First-principles data

gaseous GaHBr2, name: dibromohydridogallium by binary-encounter-Bethe (BEB) theory on Hartree-Fock orbitals with an ωB97M-V threshold (remark: not checked against measurements) => electron-impact total ionization cross section (TICS) at 100 eV 10.3 Å², electron-impact total ionization cross section (TICS) at 200 eV 7.92 Å², electron-impact total ionization cross section (TICS) at 500 eV 4.65 Å², electron-impact total ionization cross section (TICS) at 1000 eV 2.86 Å²
Au_6 on single-layer WS<sub>2</sub>, most stable configuration found, no reaction with the surface by GGA-PBEsol (remark: the same calculation in r2SCAN+rVV10 missed its lab check; the program warned about an electronic state) => single-atom removal energy, referenced to an isolated adatom on the surface 2.52 eV
short-circuited metal-insulator-metal stack of hexagonal wurtzite AlN(0001) with SrO-terminated SrNbO<sub>3</sub>(001) on both sides, 8 cation planes thick, cubic perovskite SrNbO3 strained to fit the film, abrupt single-domain model, at the interface that the polarization points away from by r2SCAN+rVV10 (remark: not checked against measurements; the electrode is strained by up to 5.7%; an electrode reconstructed) => areal density of N(film)–Sr(electrode) contacts 17.3 per nm², minimum N(film)–Sr(electrode) interatomic distance d<sub>min</sub> 2.47 Å, interatomic distance averaged over N(film)···Sr(electrode) contacts 2.64 Å, areal density of Al(film)–Sr(electrode) contacts 20.0 per nm², minimum Al(film)–Sr(electrode) interatomic distance d<sub>min</sub> 2.82 Å, interatomic distance averaged over Al(film)···Sr(electrode) contacts 3.24 Å
bare cubic TaN(100), distorted, reaction HfI4 → HfI3* + I*, A = 1.54 nm² per cell by r2SCAN+rVV10 (remark: its electronic state is in doubt; the ideal slab's distortion is peculiar to this cell) => d<sub>TS</sub>(Hf–I) of the bond cleaved in the reaction 4.53 Å, lower limit of the transition-state imaginary frequency 27 cm^-1, zero-point correction to the TS energy referenced to the separated reactants 0.02 eV
low-density non-crystalline InGaZnO<sub>4</sub> (mass density 4.75 g/cm³), O atom (bonded to 2 In and 2 Zn; 3.58 Å from the defect) at an O vacancy holding one H (charge -1; as H on metal; the missing O was bonded to 2 In, 1 Ga and 1 Zn; nearest metals Zn at 2.1 Å, Ga at 2.2 Å, In at 2.6 Å, Ga at 3.2 Å and In at 3.2 Å) by LAK on r2SCAN geometries (remark: such values missed their lab check; a learned potential made the glass; it may ionize in a larger cell; metals trap two of the electrons, and in HSE06 such forms are almost never as stable as charge +1; includes a lasting rearrangement of the glass) => ¹⁷O quadrupolar coupling constant C_Q 2.40 MHz
pre-reaction complex of the gas-phase ligand exchange CuCl + SiH<sub>2</sub>I<sub>2</sub> → CuI + SiH<sub>2</sub>ClI, calculated as a singlet by ωB97X-D3(BJ) => entropy minus the summed entropies of the isolated reactants, all at 1 bar and 298 K -138.4 J/(mol K), sum of Hirshfeld atomic charges Σq over the fragment from reactant 1 -0.18 e
thermal ALD of RuAl on Al-terminated RuAl(100) from Ru(acac)2(CO)2, then AlH(CH3)2, doses: 10 Pa for 2 s then 100 Pa for 10 s, with 5 s purges, acac: acetylacetonate by a mean-field microkinetic model on RPBE//rev-vdW-DF2 (worse than guessing on published processes) (remark: this model missed its lab check; the model has no sink for the precursor's carbon, so any that stays limits growth; some by-products' volatility is assumed; no growth of RuAl, with solid Al2O3 favoured; that may be false, as this functional puts deposition too far uphill; not yet steady) => net Al GPC at 200 °C 0.12 atoms/nm², net Ru GPC at 200 °C 0.00 atoms/nm²
nickel monosilicide [Pnma, No. 62], S interstitial migration, at rest S takes a site of Ni and pushes that atom out, in the slowest direction, along [100] by PBEsol + harmonic transition-state theory on rescaled r2SCAN geometries and vibrations (remark: not checked against measurements; the small cell strains the saddle, raising its energy; the barrier within one plane is at rougher settings; one saddle of the network is mostly a move of host atoms, with an assumed prefactor; an unconverged hop may be higher; a lower path may have been missed; most of the impurity would be trapped at vacancies, so a measured diffusivity would be lower) => common logarithm of the diffusion constant in m² s⁻¹ at 100 °C -27.3, common logarithm of the diffusion constant in m² s⁻¹ at 400 °C -18.1, common logarithm of the diffusion constant in m² s⁻¹ at 800 °C -13.9, Arrhenius activation energy E<sub>a</sub> of diffusion at 400 °C 1.52 eV, base-10 logarithm of the Arrhenius prefactor for diffusion in m²/s at 400 °C -6.8
Σ51 (117)[1-10] symmetric tilt grain boundary in diamond-cubic Ge by HSE06 hybrid DFT (remark: not checked against measurements; may not be converged; may depend on the cell's size) => interfacial work of separation 1.74 J/m2
amorphous In-Ga-Zn-O (In:Ga:Zn = 3:1:1), O atom (neighbours Zn at 1.93 Å (which has 4 O), In at 2.04 Å (4 O), In at 2.21 Å (5 O), In at 2.30 Å (5 O); 2.46 Å from the defect) at an O vacancy (charge +1; the missing O was bonded to 2 In and 1 Ga; nearest metals In at 1.7 Å, Ga at 2.0 Å, In at 2.3 Å, In at 3.0 Å and In at 3.4 Å) by LAK on r2SCAN geometries (remark: a learned potential made the glass; it may ionize in a larger cell; this form is never the stable one in HSE06) => local s spin magnetization inside the PAW sphere 0.008 electrons, on-site p spin magnetisation within the PAW radius 0.093 electrons
GaN (wurtzite), Y content 33.3% of cation sites, (0001) film, equibiaxial strain -2%, one SQS realization (Ga<sub>32</sub>Y<sub>16</sub>N<sub>48</sub>), lowest unconstrained path found for polarization switching in 48 f.u. by r2SCAN+rVV10 => volume per cation at the transition state 26.89 Å³, lattice parameter ratio c/a of the transition-state structure 1.682, calculated band gap (at the transition state) 2.31 eV
NH<sub>2</sub>/NH<sub>3</sub>-terminated AlN(0001) (3:1, one adsorbate on each top Al atom), Cl atom (no bond to the surface; accepting 3 H bonds from N) of reacted HCl (split into Cl (with no bond to the surface) and H (on N)), surface concentration Γ = 1.00 nm⁻² by PBEsol ΔSCF on r2SCAN+rVV10 geometries (remark: not checked against measurements; the slab has an unscreened polarization field; other products may be lower) => Cl 2p3/2 core-level shift with respect to H-bound Cl in gaseous HCl -6.47 eV
an O vacancy near the interface of amorphous Al2O3 on amorphous In3GaZn2O8, 2.4 Å into the amorphous In3GaZn2O8 from interface 2, total charge 0, reaction: the O vacancy + H2 → 2 H on its cations by r2SCAN+rVV10 + transition-state theory with a kT/h prefactor (remark: one path at one site in one model; not checked against measurements) => log10 k<sub>f</sub> (k<sub>f</sub> in s⁻¹, ZPE-corrected) at 125 °C -2.5, log10 k<sub>f</sub> (k<sub>f</sub> in s⁻¹, ZPE-corrected) at 400 °C 4.0, log10 k<sub>r</sub> (s⁻¹, ZPE-corrected, T = 125 °C) 3.1, log10 k<sub>r</sub> (s⁻¹, ZPE-corrected, T = 400 °C) 7.4
amorphous indium-gallium oxide (1:1 In:Ga), O atom (neighbours Ga at 1.89 Å (which has 4 O), Ga at 1.91 Å (4 O), In at 2.40 Å (5 O)), quenched configuration 1, free of defects, after an energy-lowering rearrangement, broadening width 1 eV, measured ZnO peak used as the energy calibration standard by LAK with a full core hole on r2SCAN geometries (remark: such values missed their lab check; a learned potential made the glass) => oxygen K-edge XAS onset (0.25 Mb cross-section threshold) 532.11 eV, intensity-weighted mean energy of the O K-edge absorption (528–548 eV) 538.46 eV, energy position of peak 1 of 3 in the O K-edge X-ray absorption near-edge structure 533.7 eV, energy of the 2nd of 3 maxima in the oxygen K-edge X-ray absorption spectrum 536.9 eV, O K-edge absorption peak energy (3rd of 3 peaks) 539.3 eV
splitting of the silicon–nitrogen bond of Si(NH<sub>2</sub>)<sub>2</sub>-NH in the Si(NH<sub>2</sub>)<sub>2</sub>NH(SiH<sub>2</sub>NH) ring, a molecular model of silicon nitride, through H<sub>3</sub>O⁺-mediated acid hydrolysis in water, 3 additional explicit H₂O, etchant at 1 mol L⁻¹, associative reaction path by PBE0-D3(BJ)/SMD//B3LYP-D4 (remark: this method missed its lab check) => ΔG<sub>IM4</sub> relative to the sum of the isolated reactants (adduct, T = 25 °C) -100.6 kJ mol⁻¹, Gibbs energy at 25 °C of the fifth transition state, in which the silicon–nitrogen bond breaks, measured from the separate reactants -94.8 kJ mol⁻¹, G<sub>rel</sub> of the product complex (25 °C, reference: infinitely separated reactants) -164.2 kJ mol⁻¹
aqueous-phase Si–N bond breaking by NH<sub>3</sub> in silicon nitride modeled by the Si(NH<sub>2</sub>)<sub>2</sub>(OH)-NHSiH<sub>3</sub> cluster, 3 additional explicit H₂O, etchant at 1 mol L⁻¹, associative reaction path by ωB97M-V/C-PCM//B3LYP-D4 (remark: this method missed its lab check; the change with temperature is unreliable; ωB97M-V's Si-N barriers are far below those from measured etch rates) => decadic logarithm of the Eyring–Polanyi rate per bond in s⁻¹ at 80 °C with etchant at 1 mol dm⁻³ -4.0
α-Al2O3 [R-3c], Zn on Al's site, charge 0, spin 1/2, about C1 symmetry, nucleus: O with 4 Al at 1.86 to 1.99 Å, 2.65 Å from the atom with the most spin by r2SCAN on HSE06 geometries => quadrupolar coupling constant χ of oxygen-17 1.62 MHz, Voronoi atomic spin population ρ 0.044 electrons
the gas-phase reaction WF6 + Si(OCH3)(OSiH3)3 → W(OSi(OSiH3)3)F5 + CH3F, second reactant: a molecular model of a methoxy group; surface modeled: silica by ωB97X-D3(BJ) => entropy change of the reaction at 298 K and 1 bar -20.6 J/(mol K), zero-point energy difference (products minus reactants) -1.2 kJ mol⁻¹
surface-bound NH<sub>2</sub> on the (321) facet of molybdenum, in-plane cell area 1.11 nm² by rev-vdW-DF2 => work function at a coverage of 12.6 per nm² 2.30 eV, mean Bader partial charge summed over each adsorbate, at 12.6 adsorbates per square nanometer -0.54 e, work function at a coverage of 16.2 per nm² 2.12 eV, mean Bader partial charge summed over each adsorbate, at 16.2 adsorbates per square nanometer -0.54 e
gaseous Ti(SiCl3)Cl3⁻, doublet, anion of: trichloro(trichlorosilyl)titanium by ωB97X-D3(BJ) => maximum bond angle θ(Cl-Ti-Si) 105 degrees
reaction RuF2(NH2)(g) + e⁻ → RuF2(g) + NH2⁻(g) by PBE0-D3(BJ)//ωB97X-D3(BJ) (remark: not checked against measurements; a ground state's spin is unsure) => thermodynamic energy threshold E<sub>thr</sub> at 0 K 1.53 eV
Ge-Ge bond cleavage by HF in the germanium cluster model GeH<sub>2</sub>F-GeH<sub>3</sub> in water, 3 additional explicit H₂O, etchant at 1 mol L⁻¹, associative reaction path by LC-ωPBE-D3(BJ)/SMD//B3LYP-D4 (remark: this method missed its lab check; in ωB97M-V/SMD it lies below a neighboring minimum, so is no barrier from that side) => first transition-state Gibbs energy referenced to infinitely separated reactants (germanium–fluorine bond formation and 2 hydrogen transfers, 25 °C) 40.7 kJ mol⁻¹
InN [P63mc], interstitial Na at the I1 stacking fault on (0001), charge +1 by PBEsol on r2SCAN geometries (remark: not checked against measurements) => minimum segregation energy over sites in the planar fault, for the side of the polar fault on which the defect has the lower energy, negative if bound to the fault 0.286 eV, dopant segregation energy at the most favorable site near the fault, taken from the side of the polar fault with the lower dopant energy, negative values meaning segregation is favored 0.002 eV
an isolated pair of neutral H and C atoms, lowest electronic state found, relative to the separate atoms by scalar-relativistic MP2 (remark: not checked against measurements) => two-body interaction energy at 0.05 Å separation 1333.6 eV, two-body interaction energy at 0.07 Å separation 867.3 eV, two-body interaction energy at 0.1 Å separation 535.4 eV, two-body interaction energy at 0.125 Å separation 390.2 eV, two-body interaction energy at 0.15 Å separation 298.4 eV, two-body interaction energy at 0.2 Å separation 190.3 eV
gaseous Si(CH3)2(N(CH3)2)(cyclo[NSiH2NHSiH2]) by ωB97X-D3(BJ) => permanent dipole moment 0.26 D
L12 TiPt3 [Pm-3m], r2SCAN structure by LAK => ρ₀λ figure of merit in the constant-mean-free-path approximation 37.5 ×10⁻¹⁶ Ω m²
head-to-tail 90° domain wall on (101) in tetragonal PbTiO3 by r2SCAN+rVV10 => mean Pb bond length inside a domain 2.644 Å, mean Ti bond length inside a domain 1.929 Å, average bond length of Pb at the domain wall 2.741 Å, average bond length of Ti at the domain wall 2.006 Å, mean bond length of Pb at the moving wall's transition state 2.755 Å, mean bond length of Ti at the moving wall's transition state 1.967 Å
L12 LuPt<sub>3</sub>, relaxed using the r2SCAN functional by LAK + Boltzmann transport with a constant mean free path (remark: the same calculation in r2SCAN missed its lab check) => 1/(e·abs(mean R<sub>H</sub>)) at 295 K 1.90 ×10²² cm⁻³, μ<sub>H</sub>/λ at 295 K (mean free path λ in nm) 3.17 cm²/(V s)
AlCl3 adsorbate on β-phase Si3N4(0001) with 6.0 Si-H and 6.0 NH nm⁻², non-dissociative adsorption, θ = 0.67 nm⁻² by CCSD(T)-corrected RPA+rSE//r2SCAN+rVV10 (remark: not checked against measurements; counts from the monomer, though the vapour can be largely dimers) => energy of adsorption, negative when adsorption is favorable -1.53 eV
single rhenium atom on the (110) face of tungsten by transition-state theory on RPBE with r2SCAN+rVV10's prefactor (remark: the same calculation in r2SCAN+rVV10 missed its lab check on barriers) => adatom hop rate per path along the easy diffusion direction at 25 °C 2.3e-05 s⁻¹, adatom hop rate per path along the easy diffusion direction at 100 °C 0.055 s⁻¹, adatom hop rate per path along the easy diffusion direction at 250 °C 390 s⁻¹, adatom hop rate per path along the easy diffusion direction at 400 °C 53000 s⁻¹
B1 tantalum carbide, B interstitial migration, path: the lowest for long-range travel by GGA-PBEsol (remark: a rival form or path lies close; not checked against measurements) => ΔP<sub>min</sub>, lowest principal value of the transition-state elastic dipole tensor less the orientational average of the ground-state one (P > 0 for expansion) -5.3 eV, middle principal value of the elastic dipole difference between the transition state and the orientational average of the ground state, positive for expansion -1.1 eV, largest eigenvalue of ΔP<sub>ij</sub> = P<sub>ij</sub>(saddle) − ⟨P<sub>ij</sub>(ground state)⟩ averaged over orientations (positive for lattice expansion) 23.5 eV
wurtzite AlN with Gd on 33.3% of the cation sites, stress-free, one quasi-random Al32Gd16N48 cell by r2SCAN+rVV10 => volume per cation site 25.44 Å³, c/a axial ratio 1.563, average internal parameter u 0.3894